DFT results

- Ag₂S (Cmcm): r2SCAN elastic constant (C44) 5.2 GPa, elastic constant (C55) 8.4 GPa, elastic constant (C66) 8.5 GPa
- BaCaMgSn2 (I-4m2): r2SCAN reflectance (450 nm) 44 %, reflectance (550 nm) 47 %, reflectance (633 nm) 44 %, reflectance (650 nm) 44 %
- H₆IN₂Rb (C2/c): r2SCAN+rVV10 shifted to the HSE06 gap refractive index at long wavelengths 1.65, electronic permittivity 2.74, refractive index at 589 nm 1.68, birefringence at long wavelengths 0.040, birefringence at 589 nm 0.045, Abbe number 31
- HgPuSe₄Tl₂ (P2/m): r2SCAN+rVV10 net moment 0.00 μB per atom